transition-state theory on rev-vdW-DF2//r2SCAN+rVV10 (no better than guessing on published processes) run on bare W(110) versus methylated amorphous SiO2 (a model of SiOCH), with 2.8 Si-CH3 and 1.4 OH per nm², initial uptake of tetrakis(dimethylamido)hafnium after the inhibitor (dimethylamino)trimethylsilane (100 Pa; a full layer wherever it stays), precursor at 10 Pa (remark: this method missed its lab check on sticking probabilities; first steps on ideal surfaces, not a film's selectivity; one patch of a glass that a learned potential made; the slab may have a lower form; this approach missed its lab check on selectivity; uptake on SiOCH is rough; uptake on W(110) may be too high) finished: log10 of the uptake rate on W(110) over that on SiOCH (150 °C) = -5.6, log10 of the uptake rate on W(110) over that on SiOCH (250 °C) = -4.8, log10 of the uptake rate on W(110) over that on SiOCH (350 °C) = -4.2